First-principles data

Within DD-r²SCAN, W on Ga's site in zinc-blende GaP (F-43m) (net spin 1 μB at charge 0 and 0 μB at charge -1) (remark: such values missed their lab check) is found to have an E(q = 0, R_eq of q = -1) − E(q = 0, R_eq of q = 0) of 0.08 eV, a Huang–Rhys factor in charge state 0, starting from the geometry of charge state -1 of 2.9, an effective harmonic phonon energy of the q = 0 potential energy curve in the 0/-1 configuration coordinate diagram of 24 meV, an E(q = -1, R_eq of q = 0) − E(q = -1, R_eq of q = -1) of 0.08 eV, a Huang–Rhys factor in charge state -1, starting from the geometry of charge state 0 of 2.9 and an effective harmonic phonon energy of the q = -1 potential energy curve in the 0/-1 configuration coordinate diagram of 24 meV.
Within DFT (r2SCAN), substitutional F on the O site (FO) in o-hafnium(IV) oxide (Pca2_1) (O sublattice position coordinated by 3 Hf atoms, mean separation 2.10 Å, total spin magnetization 1 μB (charge state 0), 0 μB (charge state -1), metastable state of the 0 defect) (remark: one charge is never the lowest (negative U); such values missed their lab check) is found to have an E(q = 0, R_eq of q = -1) − E(q = 0, R_eq of q = 0) of 1.27 eV, a Huang–Rhys factor in charge state 0, starting from the geometry of charge state -1 of 57, an effective harmonic phonon energy of the q = 0 potential energy curve in the 0/-1 configuration coordinate diagram of 18 meV, an effective harmonic phonon energy of the q = -1 potential energy curve in the 0/-1 configuration coordinate diagram of 20 meV and a photoluminescence linewidth at 0 K for recombination of a valence-band hole with the defect in charge state -1 of 0.47 eV.
Within hybrid DFT (HSE06), Re on Si's site in beta-Si3N4 (P63/m) (net spin 0 μB at charge -3 and 1 μB at charge -4) (remark: one charge is never the lowest (negative U); an unsure charge correction; such values missed their lab check) is found to have an E(q = -3, R_eq of q = -4) − E(q = -3, R_eq of q = -3) of 1.07 eV, a Huang–Rhys factor in charge state -3, starting from the geometry of charge state -4 of 20, an effective harmonic phonon energy of the q = -3 potential energy curve in the -3/-4 configuration coordinate diagram of 47 meV, an E(q = -4, R_eq of q = -3) − E(q = -4, R_eq of q = -4) of 1.04 eV, a Huang–Rhys factor in charge state -4, starting from the geometry of charge state -3 of 20 and an effective harmonic phonon energy of the q = -4 potential energy curve in the -3/-4 configuration coordinate diagram of 45 meV.
Within DD-r²SCAN, Be on a lattice site (BeSi) in elemental silicon (Si) (overall spin moment 0 μB when the defect charge is 0, 1 μB when it is -1) (remark: the spin is unsure; depends on the cell's size; such values missed their lab check) is found to have an E(q = 0, R_eq of q = -1) − E(q = 0, R_eq of q = 0) of 0.02 eV, a Huang–Rhys factor in charge state 0, starting from the geometry of charge state -1 of 1.2, an effective harmonic phonon energy of the q = 0 potential energy curve in the 0/-1 configuration coordinate diagram of 17 meV, an E(q = -1, R_eq of q = 0) − E(q = -1, R_eq of q = -1) of 0.01 eV, a Huang–Rhys factor in charge state -1, starting from the geometry of charge state 0 of 0.47 and an effective harmonic phonon energy of the q = -1 potential energy curve in the 0/-1 configuration coordinate diagram of 22 meV.
Substitutional As on the O site (AsO) in quartz (silicon(IV) oxide) (P3_221) (net spin moment: 1 μB for charge +2, 0 μB for charge +1, metastable defect configuration for charge +1) was studied in HISS (remark: it has rearranged away from the named sites; a lower state was found; such values missed their lab check), where its E(q = +2, R_eq of q = +1) − E(q = +2, R_eq of q = +2) equals 1.03 eV, its Huang–Rhys factor in charge state +2, starting from the geometry of charge state +1 equals 22, its effective harmonic phonon energy of the q = +2 potential energy curve in the +2/+1 configuration coordinate diagram equals 36 meV, its E(q = +1, R_eq of q = +2) − E(q = +1, R_eq of q = +1) equals 1.04 eV, its Huang–Rhys factor in charge state +1, starting from the geometry of charge state +2 equals 23 and its effective harmonic phonon energy of the q = +1 potential energy curve in the +2/+1 configuration coordinate diagram equals 35 meV.
Substitutional S on the C site (SC) in 4H-carborundum (at the h site of C, total magnetic moment 1 μ_B for q = +1 and 0 μ_B for q = 0) was studied in DFT (r2SCAN) (remark: such values missed their lab check), where its E(q = +1, R_eq of q = 0) − E(q = +1, R_eq of q = +1) equals 0.51 eV, its Huang–Rhys factor in charge state +1, starting from the geometry of charge state 0 equals 9.8, its effective harmonic phonon energy of the q = +1 potential energy curve in the +1/0 configuration coordinate diagram equals 47 meV, its E(q = 0, R_eq of q = +1) − E(q = 0, R_eq of q = 0) equals 0.29 eV, its Huang–Rhys factor in charge state 0, starting from the geometry of charge state +1 equals 5.1 and its effective harmonic phonon energy of the q = 0 potential energy curve in the +1/0 configuration coordinate diagram equals 46 meV.
Within hybrid DFT (HSE06), Ni on a lattice site (NiC) in cubic diamond (carbon) (overall spin moment 3 μB when the defect charge is -1, 2 μB when it is -2) (remark: such values missed their lab check) is found to have an E(q = -1, R_eq of q = -2) − E(q = -1, R_eq of q = -1) of 0.21 eV, a Huang–Rhys factor in charge state -1, starting from the geometry of charge state -2 of 4.6, an effective harmonic phonon energy of the q = -1 potential energy curve in the -1/-2 configuration coordinate diagram of 44 meV, an E(q = -2, R_eq of q = -1) − E(q = -2, R_eq of q = -2) of 0.19 eV, a Huang–Rhys factor in charge state -2, starting from the geometry of charge state -1 of 4.3 and an effective harmonic phonon energy of the q = -2 potential energy curve in the -1/-2 configuration coordinate diagram of 43 meV.
Cr on Ge's site in diamond-cubic Ge (Fd-3m) (net spin 3 μB at charge -1 and 4 μB at charge -2) was studied in HISS (remark: this level is far from its measurements; such values missed their lab check), where its E(q = -1, R_eq of q = -2) − E(q = -1, R_eq of q = -1) equals 0.12 eV, its Huang–Rhys factor in charge state -1, starting from the geometry of charge state -2 equals 11, its effective harmonic phonon energy of the q = -1 potential energy curve in the -1/-2 configuration coordinate diagram equals 11 meV, its E(q = -2, R_eq of q = -1) − E(q = -2, R_eq of q = -2) equals 0.09 eV, its Huang–Rhys factor in charge state -2, starting from the geometry of charge state -1 equals 9.6 and its effective harmonic phonon energy of the q = -2 potential energy curve in the -1/-2 configuration coordinate diagram equals 10 meV.
Within DFT (r2SCAN), the vacancy-vacancy pair (VO–VO) in indium gallium zinc oxide (InGaZnO4) (P2/m) (cation-ordered structure, O site coordinated by 2 Ga + 2 Zn (mean distance 1.99 Å) and O site coordinated by 2 Ga + 2 Zn (mean distance 1.99 Å), total magnetic moment 1 μB for q = +1 and 0 μB for q = 0, metastable configuration at q = +1) (remark: one charge is never the lowest (negative U); such values missed their lab check) is found to have an E(q = +1, R_eq of q = 0) − E(q = +1, R_eq of q = +1) of 0.94 eV, a Huang–Rhys factor in charge state +1, starting from the geometry of charge state 0 of 60, an effective harmonic phonon energy of the q = +1 potential energy curve in the +1/0 configuration coordinate diagram of 12 meV, an E(q = 0, R_eq of q = +1) − E(q = 0, R_eq of q = 0) of 0.97 eV, a Huang–Rhys factor in charge state 0, starting from the geometry of charge state +1 of 53 and an effective harmonic phonon energy of the q = 0 potential energy curve in the +1/0 configuration coordinate diagram of 14 meV.
Within DD-r²SCAN, substitutional Ge on the N site (GeN) in gallium mononitride (GaN) (net spin moment: 3 μB for charge +2, 2 μB for charge +1, metastable defect configuration for charge +1) (remark: such values missed their lab check) is found to have an E(q = +2, R_eq of q = +1) − E(q = +2, R_eq of q = +2) of 0.53 eV, a Huang–Rhys factor in charge state +2, starting from the geometry of charge state +1 of 14, an effective harmonic phonon energy of the q = +2 potential energy curve in the +2/+1 configuration coordinate diagram of 32 meV, an E(q = +1, R_eq of q = +2) − E(q = +1, R_eq of q = +1) of 0.58 eV, a Huang–Rhys factor in charge state +1, starting from the geometry of charge state +2 of 14 and an effective harmonic phonon energy of the q = +1 potential energy curve in the +2/+1 configuration coordinate diagram of 35 meV.
An O monovacancy (VO) in monoclinic zirconium(IV) oxide (P2_1/c) (O site in a shell of 4 Zr, mean radius 2.21 Å, charge states 0 and -1 with net moments of 0 μB and 1 μB respectively) was studied in DFT (r2SCAN) (remark: such values missed their lab check), where its E(q = 0, R_eq of q = -1) − E(q = 0, R_eq of q = 0) equals 0.60 eV, its Huang–Rhys factor in charge state 0, starting from the geometry of charge state -1 equals 12, its effective harmonic phonon energy of the q = 0 potential energy curve in the 0/-1 configuration coordinate diagram equals 37 meV and its effective harmonic phonon energy of the q = -1 potential energy curve in the 0/-1 configuration coordinate diagram equals 31 meV.
Within HISS, substitutional P on the Si site (PSi) in hafnium(IV) silicate (HfSiO4) (I4_1/amd) (overall spin moment 0 μB when the defect charge is +1, 1 μB when it is 0) (remark: one charge is never the lowest (negative U); such values missed their lab check) is found to have an E(q = +1, R_eq of q = 0) − E(q = +1, R_eq of q = +1) of 3.39 eV, a Huang–Rhys factor in charge state +1, starting from the geometry of charge state 0 of 69, an effective harmonic phonon energy of the q = +1 potential energy curve in the +1/0 configuration coordinate diagram of 47 meV, an effective harmonic phonon energy of the q = 0 potential energy curve in the +1/0 configuration coordinate diagram of 48 meV and a photoluminescence linewidth at 0 K for recombination of a valence-band hole with the defect in charge state 0 of 0.90 eV.
Within DD-r²SCAN, S on O's site in MgO (Fm-3m) (net spin 0 μB at charge +4 and 1 μB at charge +3) (remark: a lower electronic state was found; one charge is never the lowest (negative U); an unsure charge correction; such values missed their lab check) is found to have an E(q = +4, R_eq of q = +3) − E(q = +4, R_eq of q = +4) of 3.79 eV and an E(q = +3, R_eq of q = +4) − E(q = +3, R_eq of q = +3) of 3.24 eV.
Within hybrid DFT (HSE06), a vacancy of N in Si2N2O (Cmc21) (net spin 0 μB at charge +1 and 1 μB at charge 0) (remark: the same atoms are lower as another defect; such values missed their lab check) is found to have an E(q = +1, R_eq of q = 0) − E(q = +1, R_eq of q = +1) of 1.33 eV, a Huang–Rhys factor in charge state +1, starting from the geometry of charge state 0 of 38, an effective harmonic phonon energy of the q = +1 potential energy curve in the +1/0 configuration coordinate diagram of 30 meV, an E(q = 0, R_eq of q = +1) − E(q = 0, R_eq of q = 0) of 1.48 eV, a Huang–Rhys factor in charge state 0, starting from the geometry of charge state +1 of 38 and an effective harmonic phonon energy of the q = 0 potential energy curve in the +1/0 configuration coordinate diagram of 35 meV.